Simulation summary

1. SiTe [Cmc21], started as Cmc21: vdW-DF bulk modulus K 30 GPa
2. Bi₂Zn₄CsAs [P4/mmm, #123]: r²SCAN (remark: doubtful: the cell is unstable against strain in DFT) bulk modulus K 29 GPa
3. ScBi₂TiO₆ [R3, #146], lattice fixed to that of TiBi₂FeO₆: MACE-MPA-0 (machine-learned potential) bulk modulus K 101 GPa
4. Al₂In₂NSb₃ [Pmm2, #25]: PET-OMat-S (machine-learned potential) bulk modulus K 49 GPa
5. NbMo5N3 [P3m1]: PET-OMAD-S (machine-learned potential) bulk modulus K 292 GPa
6. Ni7Sb [P-6m2]: SevenNet-0 (machine-learned potential) bulk modulus K 203 GPa
7. Pb₂Zn₂SbPAs₂ [P1, #1]: PET-OMAD-S (machine-learned potential) bulk modulus K 45 GPa
8. Cu₃FeTi₄ [P4/mmm, #123]: EAM (force field) bulk modulus K 121 GPa
9. Y2Co3NiSi4 [C222]: PET-OMat-S (machine-learned potential) bulk modulus K 140 GPa
10. CaSrBa₂Te₄ [P2/m, #10]: GGA-PBEsol bulk modulus K 35 GPa
11. Ir2HgGa [P42/mmc]: PET-OMAD-S (machine-learned potential) bulk modulus K 208 GPa
12. Ca₂Cs₂H₂Cl₃F [Cmme, #67]: GGA-PBEsol bulk modulus K 28 GPa
13. MoHgO₄ [I4₁/a, #88]: r2SCAN+rVV10 bulk modulus K 107 GPa
14. TaRu4Au [F-43m], on the lattice of TaFe4Au: HSE06 bulk modulus K 389 GPa
15. Ta5Mn4Ni [P4/mmm]: MACE-MPA-0 (machine-learned potential) bulk modulus K 231 GPa
16. Ni₂IrSi₄ [R3̄m, #166]: GFN1-xTB (tight binding) bulk modulus K 82 GPa
17. Mn2Rh3Bi [P-3m1]: PET-OMat-S (machine-learned potential) bulk modulus K 148 GPa
18. La2CuN3 [Immm]: GGA-PBEsol bulk modulus K 145 GPa
19. BeCaAsH [P3m1, #156]: SevenNet-0 (machine-learned potential) bulk modulus K 67 GPa
20. AlGaB₂As₄ [Imm2, #44]: PET-OMat-S (machine-learned potential) bulk modulus K 84 GPa
21. Ga3Al2P4Sb [Imm2]: PET-OMAD-S (machine-learned potential) bulk modulus K 72 GPa
22. Y4CPb2 [I4/mmm]: GGA-PBEsol bulk modulus K 69 GPa
23. InIr₄Mg₂Ge₃ [P4̄m2, #115]: PET-OMat-S (machine-learned potential) bulk modulus K 133 GPa
24. PtMnGe [P6₃/mmc, #194]: r²SCAN bulk modulus K 128 GPa